Ir4CuAlGa2 (Amm2, No. 38) by PBEsol => volume 13.4 Å³/atom
TiCu4Al (Cmmm, No. 65) by PBEsol => volume 12.6 Å³/atom
CsCuAs (C2/m, No. 12) by LDA => volume 28.0 Å³/atom
CuInSiSe4 (C2, No. 5) by PBEsol => volume 24.4 Å³/atom
CsPbBiCl6 (P312, No. 149) by r2SCAN+rVV10 => volume 37.4 Å³/atom
YAuO2 (R-3m) by r2SCAN+D3(BJ) => volume 16.3 Å³/atom
NaTl2CrCl6 (P-3m1, No. 164) by r2SCAN+rVV10 => volume 26.6 Å³/atom
TaPt2Si3 (Pmc21, No. 26) by PBEsol => volume 15.1 Å³/atom